First-principles data

a-Ga-Zn-O (cation ratio Ga:Zn = 1:5), Zn atom (neighbours O at 1.90, 1.91 and 1.98 Å; nearest metal Zn at 3.03 Å; 3.19 Å from the defect) at interstitial H (charge +1; as a hydroxyl; nearest metals Zn at 2.5 Å, Zn at 2.6 Å, Zn at 2.6 Å, Zn at 2.7 Å and Zn at 2.7 Å)
functional: r2SCAN ΔSCF
remark: not checked against measurements; a learned potential made the glass; includes a lasting rearrangement of the glass; without the cell's charged background, about 0.2 eV higher per unit of positive charge
Zn 2p BE shift vs. mean Zn BE of the defect-free film: 0.75 eV